{"compound": "monoclinic Mg3Sn3S4Se2", "space_group": "P2/m", "system": "1/1 SL", "method": "r2SCAN", "calculated E_g [eV]": 0.00}
{"compound": "LaCoNiGe2", "space_group": "P4/mmm", "system": "2 + 2 superlattice", "method": "PBE", "calculated E_g [eV]": 0.00}
{"compound": "monoclinic GeSiAs2O", "space_group": "Cc", "method": "HSE06@PBE", "calculated E_g [eV]": 1.34}
{"compound": "monoclinic ScTlSeS", "space_group": "P21/m", "system": "2/2 SL", "method": "PBEsol", "calculated E_g [eV]": 0.47}
{"compound": "MoSeTe", "system": "sheet", "method": "LDA (VWN)", "calculated E_g [eV]": 1.35}
{"compound": "ferroelectric LiTaO3", "space_group": "R3c", "method": "HSE06@PBE", "calculated E_g [eV]": 5.75, "measured": "band gap = 4.7 eV"}
{"compound": "ScSbTe3", "system": "sheet, two layers, turned 180°, Te over Te", "method": "r²SCAN+D3(BJ)", "remark": "doubtful: the gap is so narrow that the bands may be crossed or inverted", "calculated E_g [eV]": 0.11}
{"compound": "hexagonal CsVI3", "space_group": "P63/mmc", "method": "r2SCAN", "calculated E_g [eV]": 1.66}
{"compound": "PbSb2Te4", "system": "sheet, two layers, parallel, Te over a deeper Te", "method": "HSEsol", "calculated E_g [eV]": 0.61}
{"compound": "cubic HfMgZn4", "space_group": "F-43m", "system": "1/1 SL", "method": "PBEsol", "calculated E_g [eV]": 0.00}
{"compound": "cubic KTaO3", "method": "HSE06@PBE", "calculated E_g [eV]": 3.85, "measured": "band gap = 3.57 eV (cubic perovskite, electroreflectance)"}
{"compound": "trigonal Cd2MnNiO4", "space_group": "P3m1", "system": "2/2 SL", "method": "PBE", "remark": "not the ground state", "calculated E_g [eV]": 0.00}